Crystal; Symmetry; Functional; Remark; Alloy formation enthalpy from the P1 parent compounds SiO₂ and CO₂ [meV per atom]
SiC₃O₈; #5; WC; doubtful: it includes the strain energy of another functional's geometry; 19.60